Simulation summary

[PET-OMat-S (machine-learned potential)] YHfZr2 [P3m1], neutral Zr-on-Y antisite (site 1 of 3), 48-atom cell, from the pure elements: formation energy = -0.23 eV
[rev-vdW-DF2] ordered Sn0.5Ge0.5Sb2Te2.5S1.5 [Cm]: energy of mixing from SnGeSb4Te8 and SnGeSb4S8 in the Cm structure = 20.15 meV/atom
[r²SCAN+rVV10] β-Mn2V2O7 [C2/m], (010) surface, 12.8 Å film: largest spin moment on one atom = 3.974 μB
[PET-MAD-S 1.6 (machine-learned potential)] ordered Sr0.5Ca0.5Br2 [R-3m]: volume = 31.9 Å³/atom